Simulation summary

formula  space group  system  functional  remark  result  experimental value
Sr<sub>2</sub>BeP<sub>2</sub> (100)  Cmc2<sub>1</sub>  7.9 Å thick film  HSEsol+SOC  -  calculated E<sub>g</sub>^dir 1.506 eV  -
SrPdSb  P6<sub>3</sub>/mmc  -  WC  -  DOS within ~0.4 eV of E<sub>F</sub> 0.688 states/eV per atom  -
Ga3Al3P5As  P2  Ge substituting for Al (next to 1 As and 3 P), 1 in 6  r²SCAN+rVV10  -  substitution energy 2.2 eV  -
ScTi<sub>4</sub>Rh<sub>5</sub> (110)  P4/mmm  8.4 Å thick film  hybrid DFT (HSE06)  -  workfunction 4.2 eV  -
CuPSe  Pnma  (001) surface, 5.4 Å film  MACE-MPA-0 (machine-learned potential)  -  surface energy γ 0.8 J/m^2  -
niobium gallium carbide (11-20)  R-3m  7.8 Å thick film  DFT (r2SCAN)  -  workfunction 3.5 eV  -
TaWMo  I4mm  -  WC  -  calculated E<sub>gap</sub> 0.0 eV  -
Ir<sub>2</sub>ZnAl  Fm-3m  -  r²SCAN+SOC  -  formation energy -0.6 eV per atom  -
Y<sub>8</sub>CP<sub>3</sub>Se<sub>3</sub>  R-3m  -  DFT-PBEsol  -  DOS within ~0.4 eV of E<sub>F</sub> 0.484 states/eV per atom  -
TaCo4Al5  P4/mmm  (110) surface, 4.0 Å film  WC  -  calculated E<sub>gap</sub> 0.0 eV  -
Cs2CuMnCl6  I4/mmm  (100) surface, 14.4 Å film  hybrid DFT (HSE06)  -  calculated E<sub>gap</sub> 0.0 eV  -
Sr<sub>7</sub>Ag<sub>3</sub>  P6<sub>3</sub>mc  In dopant on an Ag site, 1 out of 12  DFT-PBEsol  -  DOS within ~0.4 eV of E<sub>F</sub> 0.900 states/eV per atom  -
NbS<sub>2</sub>H  R3m  -  DFT (r2SCAN)  -  calculated E<sub>g</sub>^dir 2.461 eV  -
cinnabar-type mercuric selenide  -  -  r²SCAN+rVV10  -  calculated largest E<sub>g</sub> near the Fermi energy 1.073 eV; calculated HOMO-LUMO gap 1.073 eV  HgSe (F-43m): band gap = 0.0 eV (zero-gap material)
Ga3AlAs4  P21  neutral Ga interstitial, 64-atom cell, from the pure elements  DFT-PBEsol  doubtful  E<sub>form</sub> 2.1 eV  -
Cs<sub>3</sub>MnI<sub>5</sub>  I4/mcm  neutral missing I atom (next to 6 Cs), cell size N<sub>atoms</sub> = 36  hybrid DFT (HSE06)  -  calculated largest E<sub>g</sub> near the Fermi energy 4.059 eV; total magnetic moment per cell 21 μB; maximum local spin moment 4.528 μB  -